| Crystal | Case | Method | d_min(N) at the lowest-energy domain-wall site [angstrom] | q_Bader(N) at the most stable domain-wall site [e] | Shortest bond length of N in the energetically favored domain [angstrom] | AIM charge of N (Bader partitioning) in the domain of lowest energy [e] |
|---|---|---|---|---|---|---|
| N in place of O at the 180° domain wall on (100) in polar orthorhombic (Pca21) ZrO2 | with the tetragonal pattern kept and the polar layers in register, charge -1, defect at (0.25, 0.75, 0.25) of the non-polar parent's cell, 3-fold O site, one defect per 51 Å² of wall | r2SCAN+rVV10 | 2.04 | -1.68 | 2.01 | -1.65 |
| nitrogen substituted on the oxygen site at the 180° domain wall on (100) in ferroelectric Pca2_1 HfO₂ | with the tetragonal pattern reversed and the polar layers in register, charge -1, defect at (0.25, 0.25, 0.25) of the non-polar parent's cell, 4-fold O site, one defect per 51 Å² of wall | r2SCAN+rVV10 | 2.07 | -1.73 | 2.07 | -1.73 |
| nitrogen substituted on the oxygen site at the 180° domain wall on (010) in ferroelectric Pca2_1 Hf₀.₅Zr₀.₅O₂ | tetragonal pattern preserved, polar layers aligned, layered cation ordering along c, charge state -1, defect at (0.25, 0.75, 0.25) in the nonpolar parent cell, 3-fold coordinated O site, one defect per 53 Å² of wall area | r2SCAN+rVV10 | 2.05 | -1.74 | 1.99 | -1.66 |